First-principles data

| compound | space group | case | functional | result |
|---|---|---|---|---|
| Ba-Pd-Ag-Zn compound BaPdAgZn | - | (11-20)-oriented slab, about 9 Å thick, with Au for the outermost Ag | DFT (r2SCAN) | density of states within about 0.2 eV of the Fermi energy 0.336 states/eV per atom |
| Ni-Fe compound Ni3Fe | R-3m | (11-20) slab, 7.4 Å film | DFT-PBEsol | density of states within about 0.2 eV of the Fermi energy 1.353 states/eV per atom; spin polarisation near the Fermi level -73.25 %; highest spin moment of any atom 2.947 μ_B |
| Pd-Cu-In compound Pd8Cu2In | C2/m | (001) slab, 11.8 Å film | r2SCAN+rVV10 | density of states within about 0.2 eV of the Fermi energy 0.829 states/eV per atom |
| Sr-Ni-Al compound SrNiAl2 | Cmcm | (110) slab, 7.7 Å film | r2SCAN+rVV10 | density of states within about 0.2 eV of the Fermi energy 0.480 states/eV per atom |